First-principles data

Crystal  Symmetry  System  Theory  Result
C  Fd-3m  Ag on C's site, neutral, 3 unpaired electrons  r2SCAN  isotropic on-site force constant of Ag 36.3 eV/Å²
4H-carborundum  P63mc, No. 186  Ag substituting for C (AgC), 4H, hexagonal C site, charge state +3  r2SCAN  on-site spring constant k_min of silver in the most compliant direction 12.4 eV/Å²; Ag self-force constant in the principal direction of intermediate stiffness 12.4 eV/Å²; largest eigenvalue of the on-site force-constant matrix of Ag 14.3 eV/Å²